Within PBEsol, the band of the N-H stretch of NH bonded to Hf and N (one mode per cell) at the reacting site after the step N-HfCl3* + N2H4 → N-HfCl2(NHNH2)* + HCl (earlier: HfCl4 binds at N-H and loses Cl as HCl) on β-Si3N4(0001) covered with NH2 (6.0 nm⁻²) and NH (6.0 nm⁻²) (1.5 nm² cell) (remark: the product may have lower forms) is found to have a mean length of the stretching bonds of 1.025 Å.

The band of the Ga-O stretch of OH bonded to Ga and Mo (one mode per cell) at the reacting site before the step O-MoO2Cl* + H2O → O-MoO2(OH)* + HCl (earlier: MoO2Cl2 binds at O-H and loses Cl as HCl) on a-InGaZnO4 (6.9 OH/nm²) (1.2 nm² cell) was studied in PBEsol (remark: one small patch, and a learned potential made the glass), where its mean length of the stretching bonds equals 1.856 Å.

Within r2SCAN+rVV10, the band of the Hf-O stretch of OH bonded to Hf (the higher in wavenumber of 2 such; one mode per cell) at the reacting site after the step O-H* + O-Hf(OH)3* → (O)2Hf(OH)2* + H2O (earlier: HfCl4 binds at O-H and loses Cl as HCl, then H2O replaces the grafted group's Cl with OH, releasing HCl (three times)) on a-SiO2 (4.1 OH/nm²) (1.5 nm² cell) (remark: one small patch, and a learned potential made the glass; the product may have lower forms) is found to have a mean length of the stretching bonds of 1.906 Å and a Cartesian force constant between the bond's two atoms (along the bond) of 27.2 eV/Å².

Within r2SCAN+rVV10, the band of the antisymmetric Ge-H stretch of GeH3 bonded to Ge (2 modes per cell) at the reacting site after the step Ge2H6(g) → Ge2H5* + H* (at the two atoms of one dimer (bare Si and bare Ge)) on Si (001) (2×1 phase, H-capped elsewhere) (2.4 nm² cell) (remark: the product may have lower forms) is found to have a mean length of the stretching bonds of 1.529 Å and a Cartesian force constant between the bond's two atoms (along the bond) of 15.8 eV/Å².

Within PBEsol, the band of the Mo-O stretch of O bonded to Mo (one mode per cell) at the reacting site after the step O-H* + MoF6 → O-MoF5* + HF on hydroxylated m-HfO2(-111) with 2.3 terminal and 2.3 bridging OH groups per nm² (1.3 nm² cell) (remark: other bonds also changed, which the equation doesn't show; the product may have lower forms) is found to have a mean length of the stretching bonds of 1.683 Å.